Relaxed structures from a DFT study of an ordered monolayer of the sulfonic acid C10H5F17O3S (R-SO3H → RSO3* + ½ H2, R = 1H,1H,2H,2H-perfluorodecyl) on bare Au(111)

They can include metastable forms, forms that only their symmetry keeps from distorting, and reference structures, such as a clean host or a free molecule. Many lattices were held, and may come from another functional. Learned potentials proposed many of the starting structures, and made any amorphous part.

A slab (16 Au, 10 C, 17 F, 4 H, 3 O and 1 S atoms), relaxed in rev-vdW-DF2 with the first 8 atoms held:
51
Lattice="5.7987 0 0 2.8994 5.0219 0 0 0 42" pbc="T T F"
Au 2.899 1.674 1
Au 5.799 1.674 1
Au 4.349 4.185 1
Au 7.248 4.185 1
Au 1.45 0.837 3.367
Au 4.349 0.837 3.367
Au 2.899 3.348 3.367
Au 5.799 3.348 3.367
Au 5.794 0.003 5.747
Au 4.346 2.515 5.733
Au 7.24 2.501 5.727
Au 5.804 5.014 5.732
Au 2.877 1.672 8.098
Au 5.758 1.669 8.119
Au 4.333 4.196 8.124
Au 7.211 4.205 8.092
O 7.57 3.504 10.25
O 5.771 1.802 10.427
S 6.389 3.016 11.049
O 5.433 4.066 11.362
H 1.937 1.503 12.223
C 7.163 2.391 12.54
H 3.038 3.79 12.475
H 6.337 2.083 13.199
C 2.248 3.468 13.174
H 7.442 4.345 13.456
F 3.776 1.884 14.09
C 2.908 2.914 14.422
F 4.796 4.346 14.434
C 3.723 3.989 15.215
F 1.956 2.379 15.264
F 5.82 0.065 15.366
F 5.02 2.442 16.467
C 4.242 3.551 16.63
F 6.169 4.96 16.653
F 3.159 3.232 17.399
C 5.072 4.641 17.401
F 1.389 0.725 17.546
F 6.363 3.101 18.69
C 5.562 4.194 18.83
F 4.566 0.615 18.876
C 3.466 0.274 19.612
F 4.471 3.856 19.579
F 2.673 1.374 19.762
F 7.683 3.787 20.921
C 6.855 4.862 21.037
F 5.832 1.351 21.143
C 4.74 0.943 21.826
F 5.778 4.516 21.803
F 3.955 2.01 22.085
F 5.145 0.41 23.002

A slab (16 Au, 10 C, 17 F, 4 H, 3 O and 1 S atoms), relaxed in rev-vdW-DF2 with the first 8 atoms held:
51
Lattice="-2.8994 5.0219 0 -4.3491 -2.5109 0 0 0 42" pbc="T T F"
Au -4.349 -0.837 1
Au -1.45 -0.837 1
Au -5.799 1.674 1
Au -2.899 1.674 1
Au -2.899 -1.674 3.367
Au -4.349 0.837 3.367
Au -1.45 0.837 3.367
Au -2.899 3.348 3.367
Au -2.89 0.006 5.749
Au -1.46 2.517 5.745
Au -2.901 5.014 5.746
Au -4.353 2.509 5.768
Au -4.349 -0.83 8.097
Au -1.465 -0.811 8.127
Au -5.779 1.688 8.108
Au -2.887 1.655 8.135
O -6.008 1.594 10.439
O -4.132 4.066 10.513
O -2.847 1.938 10.57
S -2.875 3.379 10.897
H -3.714 -1.937 12.536
C -2.79 3.481 12.679
H -1.819 3.037 12.944
H -1.046 0.262 13.058
H -3.598 2.848 13.075
C -2.905 4.936 13.145
F -3.422 -0.19 14.551
C -6.801 2.513 14.59
F -5.439 2.26 14.666
F -1.14 1.69 15.073
C -4.162 -1.116 15.25
F -3.084 4.06 15.34
C -3.819 -1.009 16.78
F -3.4 1.343 16.787
F -2.49 -1.284 16.927
F -5.451 0.649 17.293
F -4.549 -1.952 17.441
C -4.121 0.387 17.442
C -3.772 0.458 18.977
F -3.348 2.808 19.029
F -2.44 0.201 19.129
F -5.41 2.122 19.499
F -4.489 -0.503 19.628
C -4.082 1.843 19.655
C -3.76 1.906 21.19
F -3.378 4.287 21.287
F -2.435 1.649 21.384
F -4.498 0.966 21.848
F -5.387 3.566 21.821
C -4.067 3.284 21.871
F -3.694 3.202 23.169

A slab (16 Au, 10 C, 17 F, 4 H, 3 O and 1 S atoms), relaxed in rev-vdW-DF2 with the first 8 atoms held:
51
Lattice="5.7987 0 0 2.8994 5.0219 0 0 0 42" pbc="T T F"
Au 2.899 1.674 1
Au 5.799 1.674 1
Au 4.349 4.185 1
Au 7.248 4.185 1
Au 1.45 0.837 3.367
Au 4.349 0.837 3.367
Au 2.899 3.348 3.367
Au 5.799 3.348 3.367
Au 5.797 0.004 5.731
Au 1.447 2.505 5.735
Au 4.342 2.504 5.735
Au 5.803 5.017 5.732
Au 2.907 1.657 8.107
Au 5.777 1.665 8.112
Au 4.345 4.181 8.09
Au 7.247 4.195 8.087
O 7.454 3.938 10.423
O 2.574 1.64 10.511
O 5.92 1.993 10.542
S 7.252 2.538 10.885
H 3.31 3.848 12.534
C 7.282 2.66 12.668
H 6.52 3.418 12.908
H 1.161 1.686 13.062
H 3.553 2.195 13.166
C 2.874 3.061 13.171
F 7.877 4.831 14.534
C 2.735 3.611 14.579
F 4.817 4.736 14.577
F 4.768 2.641 15.318
F 1.957 2.762 15.337
C 4.092 3.83 15.32
F 0.438 0.525 16.79
C 3.975 4.339 16.8
F 3.238 0.327 16.859
F 3.217 3.432 17.482
C 5.327 4.518 17.577
F 5.927 3.298 17.691
F 1.906 1.417 18.904
C 2.244 0.099 19.022
F 4.589 0.452 19.222
F 4.143 4.45 19.657
C 3.512 0.008 19.929
F 6.613 3.72 20.266
F 3.944 2.091 21.028
C 3.404 0.863 21.255
F 2.098 1.025 21.618
F 8.306 4.904 22.137
C 4.145 0.229 22.477
F 6.388 4.158 22.924
F 4.198 1.138 23.476

A slab (20 Au, 10 C, 17 F, 4 H, 3 O and 1 S atoms), relaxed in rev-vdW-DF2 with the first 10 atoms held:
55
Lattice="-1.4497 7.5328 0 -4.3491 -2.5109 0 0 0 42" pbc="T T F"
Au -4.349 -0.837 1
Au -1.45 -0.837 1
Au -2.899 1.674 1
Au -4.349 4.185 1
Au -1.45 4.185 1
Au -2.899 -1.674 3.367
Au -4.349 0.837 3.367
Au -1.45 0.837 3.367
Au -2.899 3.348 3.367
Au -1.45 5.859 3.367
Au -4.317 2.488 5.736
Au -1.426 2.488 5.746
Au -5.781 5.003 5.748
Au -2.88 5.011 5.736
Au -2.872 -0.02 5.777
Au -4.319 -0.882 8.101
Au -2.918 1.67 8.123
Au -1.441 4.177 8.129
Au -4.321 4.154 8.151
Au -2.86 6.619 8.178
O -4.564 -0.802 10.387
O -2.688 1.619 10.469
O -1.357 -0.446 10.812
S -1.412 1.012 10.946
H -0.796 3.504 12.205
H -2.538 3.254 12.494
C -1.349 1.447 12.683
C -1.531 2.963 12.825
H -0.371 1.096 13.047
H -2.15 0.881 13.183
F -5.177 3.14 13.823
F -2.968 5.099 14.039
C -1.345 3.378 14.269
C -1.71 4.878 14.537
F -4.377 0.675 14.651
F -2.124 2.591 15.091
F -5.491 5.102 15.646
F -1.843 -0.452 15.798
C -1.687 5.322 16.043
C -2.049 6.832 16.307
F -4.785 2.577 16.536
F -2.588 4.55 16.72
F -4.649 -0.479 17.371
C -0.596 -0.298 17.832
F -2.368 1.304 17.751
C -1.059 1.178 18.119
F -5.128 4.564 18.313
F -2.887 6.399 18.507
F -0.833 3.986 19.22
C -0.934 1.616 19.62
F -2.808 3.136 19.682
C -1.487 3.047 19.938
F -3.968 -0.903 19.981
F -1.616 0.737 20.411
F -1.286 3.293 21.253

A slab (20 Au, 10 C, 17 F, 4 H, 3 O and 1 S atoms), relaxed in rev-vdW-DF2 with the first 10 atoms held:
55
Lattice="-1.4497 7.5328 0 -4.3491 -2.5109 0 0 0 42" pbc="T T F"
Au -4.349 -0.837 1
Au -1.45 -0.837 1
Au -2.899 1.674 1
Au -4.349 4.185 1
Au -1.45 4.185 1
Au -2.899 -1.674 3.367
Au -4.349 0.837 3.367
Au -1.45 0.837 3.367
Au -2.899 3.348 3.367
Au -1.45 5.859 3.367
Au -2.876 -0.006 5.735
Au -1.431 2.497 5.747
Au -5.768 5.001 5.735
Au -2.876 4.999 5.748
Au -4.326 2.496 5.774
Au -4.321 -0.87 8.133
Au -2.863 1.596 8.132
Au -4.363 4.198 8.14
Au -1.42 4.164 8.118
Au -2.877 6.675 8.137
O -2.88 1.891 10.509
O -1.618 4.016 10.495
O -4.093 4.058 10.555
S -2.862 3.318 10.909
H -0.716 2.711 12.525
C -2.815 3.332 12.701
F -1.823 0.388 12.849
H -3.726 2.812 13.032
H -2.913 4.394 12.965
C -1.522 2.734 13.278
C -1.702 1.332 13.84
F -3.715 -1.561 14.033
H -1.177 3.373 14.104
F -2.019 6.093 14.472
F -2.864 1.273 14.598
C -0.518 0.919 14.777
C -2.057 7.044 15.46
F -0.436 1.866 15.762
F -4.079 4.116 15.784
F -1.792 -0.585 16.127
F -1.406 4.383 16.416
C -5.251 4.21 16.485
F -3.238 2.017 17.282
C -1.109 5.388 17.294
F -5.155 5.223 17.39
C -4.215 2.424 18.142
F -2.161 5.568 18.14
F -0.769 2.746 18.476
F -3.763 3.488 18.867
F -2.398 0.105 18.965
C -4.509 1.257 19.146
C -3.249 0.657 19.855
F -0.99 4.221 20.128
F -2.598 1.608 20.56
F -3.664 -0.308 20.707

A slab (20 Au, 10 C, 17 F, 4 H, 3 O and 1 S atoms), relaxed in rev-vdW-DF2 with the first 10 atoms held:
55
Lattice="-1.4497 7.5328 0 -4.3491 -2.5109 0 0 0 42" pbc="T T F"
Au -4.349 -0.837 1
Au -1.45 -0.837 1
Au -2.899 1.674 1
Au -4.349 4.185 1
Au -1.45 4.185 1
Au -2.899 -1.674 3.367
Au -4.349 0.837 3.367
Au -1.45 0.837 3.367
Au -2.899 3.348 3.367
Au -1.45 5.859 3.367
Au -2.865 -0.027 5.735
Au -4.324 2.497 5.745
Au -1.419 2.5 5.732
Au -5.773 4.992 5.755
Au -2.878 5.007 5.774
Au -4.312 -0.867 8.145
Au -2.861 1.628 8.124
Au -1.409 4.105 8.099
Au -4.316 4.166 8.134
Au -1.45 -0.827 8.167
O -1.472 4.343 10.4
O -4.436 3.877 10.52
O -2.55 6.559 10.683
S -1.356 5.734 10.927
H -4.532 1.111 12.287
C -1.228 5.481 12.698
H -3.474 2.402 12.912
C -4.473 1.95 13
H -2.222 5.118 13.001
H -5.398 3.955 13.153
F -3.973 -0.854 13.957
F -2.383 0.633 14.38
C -4.644 1.385 14.393
F -1.576 3.388 14.537
C -3.644 0.234 14.731
F -4.494 2.372 15.346
F -3.246 5.868 15.784
F -5.26 4.98 16.076
C -3.626 -0.189 16.242
C -2.954 -1.583 16.51
F -0.561 2.259 16.695
F -2.958 0.772 16.943
F -2.559 3.916 17.595
C -4.067 5.704 18.027
F -4.664 3.385 18.074
C -3.637 4.233 18.371
F -3.05 6.544 18.374
F -3.722 -1.516 18.765
F -1.68 2.222 19.552
F -3.762 1.642 19.945
C -3.263 4.003 19.875
C -2.801 2.549 20.227
F -2.247 4.841 20.23
F -4.355 4.278 20.647
F -2.539 2.502 21.554

A slab (24 Au, 10 C, 17 F, 4 H, 3 O and 1 S atoms), relaxed in rev-vdW-DF2 with the first 12 atoms held:
59
Lattice="-4.3491 7.5328 0 -4.3491 -2.5109 0 0 0 42" pbc="T T F"
Au -4.349 -0.837 1
Au -1.45 -0.837 1
Au -5.799 1.674 1
Au -2.899 1.674 1
Au -7.248 4.185 1
Au -4.349 4.185 1
Au -2.899 -1.674 3.367
Au -4.349 0.837 3.367
Au -1.45 0.837 3.367
Au -5.799 3.348 3.367
Au -2.899 3.348 3.367
Au -4.349 5.859 3.367
Au -5.778 0.009 5.749
Au -7.248 2.513 5.738
Au -4.353 2.519 5.735
Au -2.887 0.002 5.765
Au -0.004 0.005 5.789
Au -5.794 5.028 5.756
Au -4.36 -0.788 8.114
Au -2.904 1.745 8.122
Au -7.214 4.16 8.141
Au -5.761 6.71 8.144
Au -5.785 1.725 8.177
Au -4.312 4.194 8.172
O -6.169 6.132 10.35
O -4.188 -0.628 10.351
H -2.209 1.292 10.946
S -2.967 -0.926 11.189
C -2.469 0.676 11.823
F -3.169 3.505 11.929
H -4.545 1.275 12.064
O -3.275 -1.802 12.292
H -1.55 0.502 12.407
C -3.609 1.27 12.644
C -3.316 2.701 13.051
F -5.598 3.268 13.154
F -4.187 5.59 13.463
H -3.778 0.674 13.553
F -2.127 2.775 13.746
C -4.47 3.283 13.931
C -4.284 4.726 14.512
F -6.63 5.068 14.806
F -0.889 -0.015 14.908
F -4.642 2.417 14.981
F -3.124 4.756 15.236
C -5.448 5.193 15.467
C -5.328 6.675 15.982
F -3.314 -0.371 16.07
F -1.918 1.963 16.441
F -5.451 4.373 16.561
F -4.191 6.773 16.729
C -2.194 -0.374 16.857
C -2.042 1.065 17.46
F -4.406 1.514 17.685
F -2.373 -1.245 17.891
F -0.925 1.116 18.243
C -3.237 1.542 18.357
F -2.989 2.816 18.739
F -3.346 0.774 19.463

A slab (24 Au, 10 C, 17 F, 4 H, 3 O and 1 S atoms), relaxed in rev-vdW-DF2 with the first 12 atoms held:
59
Lattice="5.7987 5.0219 0 -2.8994 5.0219 0 0 0 42" pbc="T T F"
Au 0 1.674 1
Au -1.45 4.185 1
Au 1.45 4.185 1
Au 4.349 4.185 1
Au 0 6.696 1
Au 2.899 6.696 1
Au 0 3.348 3.367
Au 2.899 3.348 3.367
Au -1.45 5.859 3.367
Au 1.45 5.859 3.367
Au 4.349 5.859 3.367
Au 2.899 8.37 3.367
Au -0.051 5.019 5.747
Au 5.75 5.026 5.723
Au 4.289 7.533 5.743
Au 1.403 2.513 5.759
Au 2.846 5.035 5.755
Au 1.391 7.527 5.767
Au -0.095 1.668 8.143
Au -1.542 4.195 8.132
Au 1.373 4.175 8.092
Au 4.295 4.211 8.13
Au -0.082 6.714 8.137
Au 2.851 6.734 8.177
O 1.562 4.382 10.375
O -0.052 6.261 10.5
O 2.371 6.673 10.824
S 1.259 5.727 10.959
H 0.061 3.526 12.007
C 1.035 5.344 12.699
C -0.012 4.23 12.85
H -1.032 4.642 12.872
H 2.031 5.026 13.041
F -0.612 1.424 13.209
H 0.753 6.279 13.205
F 1.518 2.911 14.104
C 0.235 3.442 14.118
C -0.759 2.247 14.298
F 3.767 7.779 14.284
F 4.256 4.417 14.694
F 0.155 4.262 15.221
F 0.685 0.845 15.562
C -0.569 1.388 15.599
C 4.192 5.239 15.787
F 2.94 5.78 15.85
F 0.597 7.363 16.234
F -0.664 2.215 16.678
F 2.78 8.843 17.008
C 4.432 4.37 17.081
C 3.399 3.202 17.29
F 2.139 3.726 17.321
F -0.227 5.318 17.824
F 4.372 5.194 18.168
F 1.96 6.859 18.613
C 0.706 7.4 18.609
C -0.306 6.223 18.821
F 1.325 1.661 18.899
F 3.476 3.209 19.684
F 0.004 5.609 19.986

A slab (24 Au, 10 C, 17 F, 4 H, 3 O and 1 S atoms), relaxed in rev-vdW-DF2 with the first 12 atoms held:
59
Lattice="5.7987 5.0219 0 -2.8994 5.0219 0 0 0 42" pbc="T T F"
Au 0 1.674 1
Au -1.45 4.185 1
Au 1.45 4.185 1
Au 4.349 4.185 1
Au 0 6.696 1
Au 2.899 6.696 1
Au 0 3.348 3.367
Au 2.899 3.348 3.367
Au -1.45 5.859 3.367
Au 1.45 5.859 3.367
Au 4.349 5.859 3.367
Au 2.899 8.37 3.367
Au 1.392 2.507 5.749
Au -0.057 5.022 5.743
Au 2.859 5.02 5.735
Au 1.401 7.544 5.734
Au 5.745 5.022 5.769
Au 4.3 7.539 5.762
Au -0.048 1.717 8.127
Au -1.49 4.193 8.136
Au 1.392 4.211 8.144
Au 4.247 4.174 8.132
Au -0.058 6.701 8.137
Au 2.817 6.697 8.116
O -0.095 1.451 10.51
O -1.706 4.355 10.545
O 4.518 4.296 10.552
S 5.739 5.048 10.925
F 0.09 5.882 12.37
C 5.69 5.083 12.721
H 0.806 2.034 12.849
H 4.647 5.344 12.951
H 2.972 9.071 13.041
C 0.825 1.071 13.385
C -0.62 5.66 13.522
F -0.514 4.307 13.819
F 2.281 5.759 13.945
F 3.03 2.733 14.343
H 0.434 1.252 14.398
C 0.09 6.425 14.685
C 1.54 5.974 15.072
F 2.798 8.002 15.125
F 1.465 4.805 15.773
F -0.678 6.288 15.816
F 4.191 5.585 16.041
C 2.289 7.038 15.957
F -0.432 2.813 16.333
C 3.473 6.463 16.808
F 1.403 7.616 16.817
C -1.347 2.569 17.317
F -2.058 3.712 17.542
F 2.958 5.792 17.876
F 1.649 2.913 18.099
F -0.12 0.934 18.55
C -0.589 2.214 18.635
F 0.27 4.446 18.87
C 0.63 3.143 18.952
F 4.338 7.327 19.679
F 1.055 2.887 20.209
